Simulation summary

ZrPrGe (#139), (001)-oriented surface | RPBE (remark: on (001), nearest to Pr) | RPBE dissociative adsorption energy of NH3 (adjacent fragments): -0.91 eV